DFT results

When an O atom (bonded to 3 Ga; 3.25 Å from the defect) at an O vacancy (charge +2; the missing O was bonded to 3 Ga; nearest metals Ga at 2.2 Å, Ga at 2.6 Å, Ga at 2.6 Å, Ga at 3.1 Å and Ga at 3.2 Å) in amorphous In-Ga-O with In:Ga = 1:2 is calculated with r2SCAN (remark: such values missed their lab check; a learned potential made the glass; includes a lasting rearrangement of the glass), the ¹⁷O QCC (C_Q) is 5.25 MHz and the asymmetry parameter of the nuclear quadrupole interaction is 0.26.
We ran HSE06 on r2SCAN geometries on an O atom (bonded to 2 In and 1 Ga; 2.80 Å from the defect) at an O vacancy with one H 2.9 Å away (charge -1; as H on metal; the missing O was bonded to 2 In, 1 Ga and 1 Zn; the metals nearest to the vacant site are Ga at 1.4 Å, In at 2.0 Å, In at 2.2 Å, Zn at 2.4 Å and Ga at 3.2 Å) in In-Ga-Zn oxide (amorphous, 3:1:1 metal atomic ratio) (remark: such values missed their lab check; a learned potential made the glass; the structure isn't a minimum in HSE06; it may ionize in a larger cell; metals trap two of the electrons, and in HSE06 such forms are almost never as stable as charge +1) and found that its ¹⁷O QCC (C_Q) is 5.37 MHz.
When an O atom (bonded to 1 In, 1 Ga and 1 Zn; 2.55 Å from the defect) at interstitial H (charge +1; as a hydroxyl; nearest metals Ga at 2.3 Å, Zn at 2.4 Å, Zn at 2.4 Å, Ga at 2.7 Å and Ga at 3.0 Å) in In-Ga-Zn oxide (amorphous, 1:4:1 metal atomic ratio) is calculated with LAK on r2SCAN geometries (remark: such values missed their lab check; a learned potential made the glass), the ¹⁷O QCC (C_Q) is 5.11 MHz.
When an O atom (bonded to 3 In and 1 Ga; to 2 In and 1 Ga without the defect; 3.63 Å from the defect) at interstitial H (charge -1; as H on metal; nearest metals In at 1.8 Å, In at 2.2 Å, Zn at 2.8 Å, In at 3.2 Å and Ga at 3.4 Å) in In-Ga-Zn oxide (amorphous, 3:2:1 metal atomic ratio) is calculated with r2SCAN (remark: such values missed their lab check; a learned potential made the glass; usually not the lowest form at this charge), the ¹⁷O QCC (C_Q) is -3.29 MHz and the asymmetry parameter of the nuclear quadrupole interaction is 0.36.
When an O atom (bonded to 2 Ga and 1 Zn at 1.88 to 2.03 Å) in amorphous Ga-Zn oxide (Ga:Zn = 2:1) (defect-free, quenched sample 3) is calculated with LAK on r2SCAN geometries (remark: such values missed their lab check; a learned potential made the glass), the ¹⁷O QCC (C_Q) is 5.45 MHz.
When an O atom (bonded to 3 Ga; to 2 Ga without the defect; 2.61 Å from the defect) at interstitial H (charge -1; as H on metal; nearest metals Ga at 1.5 Å, Zn at 2.1 Å, Ga at 2.7 Å, Zn at 2.9 Å and Ga at 3.1 Å) in amorphous Ga-Zn oxide (Ga:Zn = 1:1) is calculated with r2SCAN (remark: such values missed their lab check; a learned potential made the glass; usually not the lowest form at this charge; the sign means little, as η is near 1), the ¹⁷O QCC (C_Q) is 3.23 MHz and the asymmetry parameter of the nuclear quadrupole interaction is 0.97.
We ran r2SCAN on an O atom (bonded to 1 Ga and 2 Zn; to 1 Ga and 3 Zn without the defect; 3.93 Å from the defect) at an O vacancy with one H 2.3 Å away (charge -1; as H on metal; the missing O was bonded to 1 Ga and 3 Zn; the metals nearest to the vacant site are Ga at 1.5 Å, Zn at 1.7 Å, Zn at 1.7 Å, Zn at 2.6 Å and In at 3.4 Å) in amorphous In-Ga-Zn oxide (In:Ga:Zn = 1:3:6) (remark: such values missed their lab check; a learned potential made the glass; metals trap two of the electrons, and in HSE06 such forms are almost never as stable as charge +1) and found that its ¹⁷O QCC (C_Q) is 4.12 MHz and its asymmetry parameter of the nuclear quadrupole interaction is 0.71.
When an O atom (bonded to 1 In and 3 Zn; 3.13 Å from the defect) at an O vacancy (charge 0; the missing O was bonded to 3 In and 1 Zn; nearest metals Zn at 1.9 Å, In at 1.9 Å, In at 2.1 Å, In at 2.3 Å and Ga at 3.3 Å) in In-Ga-Zn oxide (amorphous, 2:1:3 metal atomic ratio) is calculated with r2SCAN (remark: such values missed their lab check; a learned potential made the glass), the ¹⁷O QCC (C_Q) is -2.04 MHz and the asymmetry parameter of the nuclear quadrupole interaction is 0.11.